{"formula": "rutile SnO2", "case": "complex formed by substitutional Zn on the Sn site and substitutional Al on the Sn site, charge -2, spin 1/2, about Cs symmetry, nucleus: Sn with 6 O at 1.99 to 2.12 Å, 3.67 Å from the atom with the most spin", "xc": "HSE06 hybrid DFT", "remark": "the isotropic part lacks core polarization", "isotropic ¹¹⁹Sn hyperfine coupling a [MHz]": 12.1, "axial ¹¹⁹Sn hyperfine coupling b (A∥ = a + 2b) [MHz]": -0.46}